{"compound": "Si diffusion along the Σ9 (221)[1-10] STGB in fcc Cu", "method": "DFT-PBEsol", "remark": "the same calculation in r2SCAN missed its lab check", "excess energy of Si on a substitutional site over the most favorable Si configuration there [eV]": 0.00, "E(Si_Cu + V_Cu pair) − E(most stable Si state there) [eV]": 0.55, "E(Si interstitial or interstitialcy) − E(most stable Si state there) [eV]": 0.76}
{"compound": "Si diffusion along the Σ5 (310)[001] symmetric tilt grain boundary in bcc Mo", "method": "RPBE", "remark": "the same calculation in r2SCAN missed its lab check", "excess energy of Si on a substitutional site over the most favorable Si configuration there [eV]": 0.00, "E(Si interstitial or interstitialcy) − E(most stable Si state there) [eV]": 0.41}
{"compound": "Si diffusion in fcc Al (bulk)", "method": "DFT-PBEsol", "remark": "the same calculation in r2SCAN missed its lab check", "excess energy of Si on a substitutional site over the most favorable Si configuration there [eV]": 0.00, "E(Si_Al + V_Al pair) − E(most stable Si state there) [eV]": 0.71}